Computed values

When w-AlN with 4.17% of the anion sites occupied by C and 4.17% by O (fully relaxed Al48C2N44O2 supercell, single-domain) is calculated with r²SCAN+rVV10 (remark: not checked against measurements), the piezoelectric tensor element e33 is 1.59 C m⁻², the piezoelectric tensor element e31 is -0.60 C m⁻², the piezoelectric tensor element e15 is -0.30 C m⁻² and the substrate-clamped piezoelectric coefficient (e31,f) is -1.07 C m⁻².
We ran HSE06 (partly with r²SCAN force constants) + T-matrix and Boltzmann transport on H_N in GaN (gallium mononitride) (uncharged, H shifted off its lattice site, akin to an interstitial next to a vacancy, 1E20 defects per cm³) (remark: the same calculation in r2SCAN missed its lab check; from a small supercell, whose images affect the defect strongly) and found that its lattice thermal conductivity perpendicular to the c axis at 300 K is 85.3 W/m·K and its lattice thermal conductivity along the c axis at 300 K is 82.5 W/m·K.
We ran r²SCAN+rVV10//rev-vdW-DF2 on the reaction HMe-amd* → Me-amd* + H* on Sc/Si-terminated ScSi(010) (axes c < a < b) (HMe-amd: N,N'-dimethylacetamidine, Me-amd: N,N'-dimethylacetamidinate) (remark: the same calculation in rev-vdW-DF2 missed its lab check; the program warned about an electronic state) and found that its activation energy from the adsorbed reactant is 0.39 eV and its energy of the activated complex relative to the reactant in the gas phase is -1.34 eV.
When the gas-phase dissociative electron attachment e⁻ + Al(O)H → AlH⁻ + O is calculated with CCSD(T)//ωB97X-D3(BJ) (remark: not checked against measurements), the thermodynamic threshold energy at 0 K is 5.01 eV.
We ran transition-state theory on r²SCAN+rVV10 with PBEsol's prefactor on a single Mo adatom on Ru(0001) with 0.25 ML Mg substituted into the top layer (remark: not checked against measurements; the slab's magnetism may be an artefact; the added element's arrangement is assumed) and found that its single-path hopping rate in the most favorable direction at 25 °C is 5.7e-29 s⁻¹, its single-path hopping rate in the most favorable direction at 100 °C is 9.3e-21 s⁻¹, its single-path hopping rate in the most favorable direction at 250 °C is 2.1e-11 s⁻¹ and its single-path hopping rate in the most favorable direction at 400 °C is 3.3e-06 s⁻¹.
We ran DFT (r2SCAN) on wurtzite GaN with In on 16.7% of the cation sites (stress-free, one quasi-random Ga40In8N48 cell) (remark: not checked against measurements) and found that its basal-plane static dielectric constant at fixed strain is 10.18 and its κ33 (static, fixed strain) is 11.30.
When the gas-phase ion-pair formation e⁻ + BCl3(NMe3) → BCl3⁻ + NMe3⁺ + e⁻ is calculated with PBE0-D3(BJ)//ωB97X-D3(BJ) (remark: not checked against measurements), the thermodynamic threshold energy at 0 K is 8.27 eV.
We ran RPBE on rescaled r²SCAN geometries on a free-standing 1.27 nm thick (111) film of cubic CoSi (cobalt monosilicide) (P213) (thickness: 20 atomic layers, surfaces: nonequivalent, top termination: Co, cut 0.71 Å above the next Si layer) (remark: functionals differ widely on its moments) and found that its density of states at the Fermi level is 0.432 states/(eV atom).